Simulation summary

We ran PET-OMat-S (machine-learned potential) on strontium nickel iodide (Sr2NiI6) (C2/m, #12) (remark: doubtful: it includes the strain energy of another functional's geometry) and found that its formation energy is -1.22 eV per atom.
When calcium palladium silver silicide (CaPdAgSi2) (I-4m2, #119) is calculated with HSE (remark: doubtful: it includes the strain energy of another functional's geometry), the formation energy is -0.53 eV per atom.
When P2Se (P2_1/m, #11) is calculated with rVV10, the formation energy is 0.02 eV per atom.
When ordered In0.2Ga0.4Al0.4Sb (Imm2, #44) is calculated with rSCAN (remark: doubtful: it includes the strain energy of another functional's geometry), the formation energy is -0.24 eV per atom.
When AlBrI2 (Cm, #8) is calculated with PET-OMAD-S+D3(BJ) (machine-learned potential), the formation energy is -1.05 eV per atom.
We ran r²SCAN on the Ta-Ir compound TaIr (Cmcm, #63) and found that its formation energy is -0.65 eV per atom.
We ran GGA-PBEsol on ordered Zr2Ni2Al0.5Ga0.5Sb (I-4, #82) and found that its formation energy is -0.74 eV per atom.
We ran r²SCAN on Pt2B3 (P63/mmc) and found that its formation energy is 0.12 eV per atom.
We ran r²SCAN on ordered TiSi0.5Ge1.5 (C2, #5) and found that its formation energy is -0.41 eV per atom.
We ran rev-vdW-DF2 on KInS (Pnma) (remark: doubtful: it includes the strain energy of another functional's geometry) and found that its formation energy is -0.66 eV per atom.
We ran rMS-RPBEl on Zr4TiCu (P4/mmm) (remark: doubtful: it includes the strain energy of another functional's geometry) and found that its formation energy is -0.03 eV per atom.
We ran WC on Ba3Bi2O5Se (P4/mmm, #123) (remark: doubtful: it includes the strain energy of another functional's geometry) and found that its formation energy is -1.88 eV per atom.